DFT results

Formula & Symmetry & System & Method & Remark & Result \\
\hline
polar orthorhombic (Pca21) HfO2 with Be on 3.12% of the cation sites and compensating vacancies on 1.56% of the O sites & - & (111) film at -2% biaxial strain, one quasi-random Hf31BeO63 cell, uniform polarization reversal through the tetragonal structure & HSE06 on r2SCAN+rVV10 geometries & the tetragonal structure is distorted & calculated VBM–CBM gap (at the transition state) 6.02 eV \\
α-SnO & P4/nmm & vacancy of O, net spin 1 μB at charge +1 and 0 μB at charge 0 & HISS & one charge is never the lowest (negative U); such barriers missed their lab check, and real ones can be far lower & Marcus barrier height for electron trapping at the defect with charge +1 0.01 eV; classical hole capture barrier at charge 0 from the configuration coordinate diagram 0.02 eV; Marcus hole-capture barrier, q = 0 0.02 eV \\